Computed values

Crystal & System & Theory & Remark & Isotropic HFCC of ⁸⁹Y [MHz] & Anisotropic ⁸⁹Y hyperfine parameter b (A∥ = a + 2b) [MHz] \\
\hline
bixbyite Y₂O₃ & Zn_Y, charge -2, spin 1/2, on the Y site with 6 O at a mean 2.28 Å, about C1 symmetry, nucleus: Y with 6 O at 2.29 to 2.32 Å, 3.12 Å from the atom with the most spin & r²SCAN on HSE06 geometries & this charge is never the stable one; the isotropic part lacks core polarization & -23.3 & -1.54 \\
monoclinic HfO₂ & Si_Hf-Y_Hf complex, charge 0, spin 1/2, about C1 symmetry, nucleus: Y with 7 O at 2.14 to 2.77 Å, part of the defect, 4.58 Å from the atom with the most spin & DD-PBE0 on HSE06 geometries & a lower, rearranged state exists; the isotropic part lacks core polarization & -2.84 & -0.76 \\